L12 Fe<sub>3</sub>Ni
functional: revTPSS
mass density: 8.47 g/cc
total DOS at the Fermi energy: 1.18 per eV per atom

SiO<sub>2</sub> (space group Pna2<sub>1</sub>)
functional: DFT (r2SCAN)
mass density: 2.26 g/cc
decomposition energy (negative if stable): 6 meV/atom
expt.: SiO2 (α tridymite, C2/c): density = 2270 kg/m³, or 2.27 g/cm³